First-principles data

R3m InGaZnO4 with 11.1% of the Zn atoms replaced by Ge (1.4×10²¹ cm⁻³), layered Ga/Zn ordering, periodically repeated neutral impurities, r2SCAN lattice of the pure host crystal, spin-orbit coupling not included | DFT-r2SCAN (remark: the same calculation in HSE06 missed its lab check) | Fermi level above the valence band edge: 3.591 eV | rise of the absorption edge: 1.849 eV | optical effective mass of the electrons: 0.611 m_e | unscreened plasma energy: 2.48 eV
In2O3 (Ia-3) with Ti on 3.12% of the In sites (9.5×10²⁰ cm⁻³), periodic array of neutral dopants, site beside 6 O, at the undoped r2SCAN lattice, site symmetry 2, no spin-orbit coupling | DFT-r2SCAN (remark: the same calculation in HSE06 missed its lab check; another form is close in energy, and other methods may prefer it) | Fermi level above the valence band edge: 2.877 eV | rise of the absorption edge: 1.243 eV | optical effective mass of the electrons: 0.406 m_e | unscreened plasma energy: 1.80 eV
ZnO (P63mc) with Hf on 2.08% of the Zn sites (8.8×10²⁰ cm⁻³), periodic array of neutral dopants, at the undoped r2SCAN lattice, no spin-orbit coupling | TASK on r2SCAN geometries (remark: the same calculation in HSE06 missed its lab check) | Fermi level above the valence band edge: 3.363 eV | rise of the absorption edge: 1.480 eV | optical effective mass of the electrons: 0.510 m_e | unscreened plasma energy: 2.18 eV
SnO2 (tetragonal, P42/mnm) with 1.04% F occupancy of the O site (5.7×10²⁰ cm⁻³), without spin-orbit coupling, periodic arrangement of neutral dopant atoms, undoped bulk r2SCAN cell dimensions | LAK on r2SCAN geometries (remark: the same calculation in HSE06 missed its lab check) | Fermi level above the valence band edge: 2.997 eV | rise of the absorption edge: 0.941 eV | optical effective mass of the electrons: 0.352 m_e | unscreened plasma energy: 1.50 eV
In-site-doped InAs (F-43m) with 6.6×10²⁰ Si atoms per cm³ (3.7% of that sublattice), non-SOC calculation, ordered array of charge-neutral dopants, undoped r2SCAN+rVV10 cell parameters | DFT-r2SCAN (remark: the same calculation in HSE06 missed its lab check; the band is ill-defined at some k-points; the Fermi level is uncertain; the sampled k-points may miss some valleys) | Fermi level above the valence band edge: 1.402 eV | rise of the absorption edge: 1.378 eV
In-site-doped InAs (F-43m) with 2.8×10²⁰ Sn atoms per cm³ (1.56% of that sublattice), non-SOC calculation, ordered array of charge-neutral dopants, undoped r2SCAN+rVV10 cell parameters | DFT-r2SCAN (remark: the same calculation in HSE06 missed its lab check; the Fermi level is uncertain; the sampled k-points may miss some valleys) | Fermi level above the valence band edge: 1.291 eV | rise of the absorption edge: 1.253 eV
heavily phosphorus-doped 3C-SiC (F-43m, doping concentration 1.8×10²¹ cm⁻³, 3.7% C-site substitution), without spin-orbit coupling, periodic arrangement of neutral dopant atoms, undoped bulk r2SCAN cell dimensions | TASK on r2SCAN geometries (remark: the same calculation in HSE06 missed its lab check) | Fermi level above the valence band edge: 2.546 eV | optical effective mass of the electrons: 0.358 m_e | unscreened plasma energy: 2.62 eV
In2O3 (Ia-3) with F on 2.08% of the O sites (9.5×10²⁰ cm⁻³), periodic array of neutral dopants, at the undoped r2SCAN lattice, no spin-orbit coupling | HSE06 on r2SCAN geometries (remark: this method missed its lab check) | Fermi level above the valence band edge: 3.668 eV | rise of the absorption edge: 1.094 eV | optical effective mass of the electrons: 0.370 m_e | unscreened plasma energy: 1.88 eV
diamond-structure Ge (Fd-3m) in which As replaces 1.56% of the atoms (N_As = 6.8×10²⁰ cm⁻³), periodically doped with neutral impurities, r2SCAN cell parameters from before doping, excluding SOC, CB edge read at the L point | LAK on r2SCAN geometries (remark: the same calculation in HSE06 missed its lab check; the sampled k-points may miss some valleys) | Fermi level above the valence band edge: 1.064 eV | rise of the absorption edge: 0.306 eV | optical effective mass of the electrons: 0.189 m_e | unscreened plasma energy: 2.23 eV
F-43m GaAs with [Si_Ga] = 1.4×10²¹ cm⁻³ (6.25% of Ga sites), without spin-orbit coupling, periodic arrangement of neutral dopant atoms, undoped bulk r2SCAN cell dimensions | TASK on r2SCAN geometries (remark: the same calculation in HSE06 missed its lab check; the sampled k-points may miss some valleys) | Fermi level above the valence band edge: 2.259 eV | rise of the absorption edge: 0.815 eV | optical effective mass of the electrons: 0.239 m_e | unscreened plasma energy: 2.81 eV
hexagonal GaN (P63mc) in which Sn substitutes for 1.39% of the Ga (dopant concentration 6.1×10²⁰ cm⁻³), without spin-orbit coupling, periodic arrangement of neutral dopant atoms, undoped bulk r2SCAN cell dimensions | DFT-r2SCAN (remark: the same calculation in HSE06 missed its lab check) | Fermi level above the valence band edge: 3.182 eV | rise of the absorption edge: 0.976 eV | optical effective mass of the electrons: 0.390 m_e | unscreened plasma energy: 1.47 eV
diamond-structure Ge (Fd-3m) in which Bi replaces 0.781% of the atoms (N_Bi = 3.4×10²⁰ cm⁻³), periodically doped with neutral impurities, r2SCAN cell parameters from before doping, excluding SOC, CB edge read at the L point | DFT-r2SCAN (remark: the same calculation in HSE06 missed its lab check; the sampled k-points may miss some valleys) | Fermi level above the valence band edge: 0.716 eV | rise of the absorption edge: 0.351 eV | optical effective mass of the electrons: 0.149 m_e | unscreened plasma energy: 1.78 eV
F-43m InP with [Te_P] = 1.2×10²¹ cm⁻³ (6.25% of P sites), non-SOC calculation, ordered array of charge-neutral dopants, undoped r2SCAN+rVV10 cell parameters | DFT-r2SCAN (remark: the same calculation in HSE06 missed its lab check; the sampled k-points may miss some valleys) | Fermi level above the valence band edge: 2.104 eV | rise of the absorption edge: 1.122 eV | optical effective mass of the electrons: 0.298 m_e | unscreened plasma energy: 2.38 eV
R3m InGaZnO4 with 11.1% of the Ga atoms replaced by Ta (1.4×10²¹ cm⁻³), layered Ga/Zn ordering, periodically repeated neutral impurities, r2SCAN lattice of the pure host crystal, spin-orbit coupling not included | LAK on r2SCAN geometries (remark: the same calculation in HSE06 missed its lab check) | Fermi level above the valence band edge: 3.849 eV | rise of the absorption edge: 1.874 eV | optical effective mass of the electrons: 0.642 m_e | unscreened plasma energy: 2.42 eV
ZnO (P63mc) with Ti on 2.08% of the Zn sites (8.8×10²⁰ cm⁻³), periodic array of neutral dopants, at the undoped r2SCAN lattice, no spin-orbit coupling | DFT-r2SCAN (remark: the same calculation in HSE06 missed its lab check; the Fermi level is uncertain) | Fermi level above the valence band edge: 2.647 eV | rise of the absorption edge: 1.592 eV
diamond-structure Ge (Fd-3m) in which Bi replaces 0.463% of the atoms (N_Bi = 2.0×10²⁰ cm⁻³), periodically doped with neutral impurities, r2SCAN cell parameters from before doping, excluding SOC, CB edge read at the L point | DFT-r2SCAN (remark: the same calculation in HSE06 missed its lab check; the sampled k-points may miss some valleys) | Fermi level above the valence band edge: 0.637 eV | rise of the absorption edge: 0.278 eV | optical effective mass of the electrons: 0.139 m_e | unscreened plasma energy: 1.42 eV
β-Ga2O3 (C2/m) containing Sn_Ga defects at 6.3×10²⁰ cm⁻³ (1.67% of all Ga sites), charge-neutral periodic doping, site bonded to 6 oxygen atoms, cell fixed to the undoped r2SCAN lattice, dopant site symmetry m, no spin-orbit interaction | TASK on r2SCAN geometries (remark: the same calculation in HSE06 missed its lab check) | Fermi level above the valence band edge: 4.745 eV | rise of the absorption edge: 0.694 eV | optical effective mass of the electrons: 0.410 m_e | unscreened plasma energy: 1.46 eV
hexagonal ZnO (P63mc) in which Mo substitutes for 2.08% of the Zn (dopant concentration 8.8×10²⁰ cm⁻³), without spin-orbit coupling, periodic arrangement of neutral dopant atoms, undoped bulk r2SCAN cell dimensions | DFT-r2SCAN (remark: the same calculation in HSE06 missed its lab check; the Fermi level is uncertain) | Fermi level above the valence band edge: 2.645 eV | rise of the absorption edge: 1.587 eV
F-43m GaAs with [Se_As] = 1.4×10²¹ cm⁻³ (6.25% of As sites), without spin-orbit coupling, periodic arrangement of neutral dopant atoms, undoped bulk r2SCAN cell dimensions | TASK on r2SCAN geometries (remark: the same calculation in HSE06 missed its lab check; the Fermi level is uncertain; the sampled k-points may miss some valleys) | Fermi level above the valence band edge: 2.352 eV | rise of the absorption edge: 0.909 eV
SiGe (F-43m) with P on 1.56% of the Ge sites (3.7×10²⁰ cm⁻³), ordered alloy, periodic array of neutral dopants, at the undoped r2SCAN lattice, no spin-orbit coupling | LAK on r2SCAN geometries (remark: the same calculation in HSE06 missed its lab check) | Fermi level above the valence band edge: 1.225 eV | optical effective mass of the electrons: 0.353 m_e | unscreened plasma energy: 1.20 eV
InGaZnO4 (R3m) with Ge on 11.1% of the In sites (1.4×10²¹ cm⁻³), crystal with Ga and Zn in separate layers, periodic array of neutral dopants, at the undoped r2SCAN lattice, no spin-orbit coupling | LAK on r2SCAN geometries (remark: the same calculation in HSE06 missed its lab check) | Fermi level above the valence band edge: 3.117 eV | rise of the absorption edge: 1.150 eV | optical effective mass of the electrons: 0.470 m_e | unscreened plasma energy: 2.00 eV
hexagonal ZnO (P63mc) in which Ge substitutes for 2.08% of the Zn (dopant concentration 8.8×10²⁰ cm⁻³), without spin-orbit coupling, periodic arrangement of neutral dopant atoms, undoped bulk r2SCAN cell dimensions | LAK on r2SCAN geometries (remark: the same calculation in HSE06 missed its lab check; the Fermi level is uncertain) | Fermi level above the valence band edge: 2.778 eV | rise of the absorption edge: 1.494 eV
4H-SiC (space group P6₃mc) with 1.56% of the C atoms replaced by N (7.6×10²⁰ cm⁻³), ordered array of neutral impurities on quasi-cubic (k) sites, 4 nearest-neighbor Si, pure host's r2SCAN lattice, local symmetry 3m, spin-orbit coupling neglected | DFT-r2SCAN (remark: the same calculation in HSE06 missed its lab check; another form is close in energy, and other methods may prefer it; the Fermi level is uncertain) | Fermi level above the valence band edge: 2.838 eV
In-site-doped InAs (F-43m) with 2.8×10²⁰ Si atoms per cm³ (1.56% of that sublattice), non-SOC calculation, ordered array of charge-neutral dopants, undoped r2SCAN+rVV10 cell parameters | DFT-r2SCAN (remark: the same calculation in HSE06 missed its lab check; the Fermi level is uncertain; the sampled k-points may miss some valleys) | Fermi level above the valence band edge: 1.287 eV | rise of the absorption edge: 1.249 eV